First-principles data

r2SCAN+U predicts that NiP₂O₆ (C2/c, No. 15) (temp. 600 K) has a phonon thermal conductivity (κph) of 1.6 W/mK, a κ_lat without phonon-isotope scattering of 1.6 W/mK, a lattice contribution to the thermal conductivity with 100 nm grains of 1.5 W/mK, a lattice component of thermal diffusivity of 0.53 mm²/s, a CV of 3.03 MJ/(m³ K) and a specific-heat-weighted anharmonic phonon linewidth in percent of frequency of 5.5.

DFT-HSE06 gives CB electrons in RbHoS₂ (R3̄m, No. 166) a thermopower S with 1e+18 carriers/cm³ at 600 K of -616 μV K⁻¹, a thermopower S with 1e+19 carriers/cm³ at 600 K of -419 μV K⁻¹, a thermopower S with 1e+20 carriers/cm³ at 600 K of -227 μV K⁻¹ and a thermopower S with 1e+21 carriers/cm³ at 600 K of -78 μV K⁻¹.

DFT-r2SCAN gives HfGeO₄ (I4₁/a, No. 88) an average Hf vibrational frequency ωav of 164 cm^-1, an average Ge vibrational frequency ωav of 297 cm^-1 and an average O vibrational frequency ωav of 503 cm^-1.

HSE06 with spin–orbit coupling gives CB electrons in LaP₇ (P2₁/c, No. 14) a maximum power factor per unit relaxation time (PF/τ) at 300 K of 8.2 ×10¹⁰ W/(m K² s), a maximum power factor per unit relaxation time (PF/τ) at 600 K of 20 ×10¹⁰ W/(m K² s) and a maximum power factor per unit relaxation time (PF/τ) at 900 K of 30 ×10¹⁰ W/(m K² s).